4H-CSi [P63mc], S–Ti defect pair (S_C–Ti_Si), 4H polytype, charge +2, on the C site with 4 Si at 1.89 Å and the Si site with 4 C at 1.88 to 1.89 Å, atom: Ti with 4 C at 1.97 to 2.25 Å, 1 S at 2.46 Å and 3 Si at 2.62 Å, part of the defect; DFT (r2SCAN); net Bader charge on Ti in the ground state 1.72 e
Al2Au [Fm-3m], vacancy-mediated Ti diffusion, occupying the Al lattice site, associated with a missing Al atom; DFT (r2SCAN); titanium Bader net charge in the minimum-energy state 1.50 e; magnetic moment of the titanium atom in the minimum-energy configuration 0 Bohr magnetons; relaxation volume in the lowest-energy state -1.1 Å3; shortest Ti-Au distance in the lowest-energy state 2.59 Å; shortest Ti-Al distance in the lowest-energy state 2.99 Å
Ti interstitial in a-Al2O3, net charge +1, mean of per-cell minimum-energy sites; DFT (r2SCAN) (remark: a learned potential made the glass; charge or spin leaves the guest in some cells); net Bader charge of Ti 1.71 e; net magnetic moment (spin) 1.5 Bohr magnetons
m-phase HfO2(010) film between TiN(001) contacts, Ti atom (bonded to 5 N at 2.05 to 2.13 Å and 1 O at 2.14 Å; bonded to the added O; 2.1 Å into the electrode from the electrode's outer plane) at interstitial O (2.3 Å into the electrode from the electrode's outer plane) in a stack; DFT (r2SCAN) (remark: one small model of the interface; the stack has a lower, rebuilt form; includes a wider rearrangement of the stack; atoms move off their sites); Ti Bader charge (ground state) 1.83 e